Calculated properties

Ga3In2P3As2 [Cm], neutral phosphorus-site vacancy (next to 1 Ga and 3 In), relative to the pure elements, supercell of 30 atoms by MACE-MPA-0 (machine-learned potential) -> defect formation enthalpy ΔHf 1.87 eV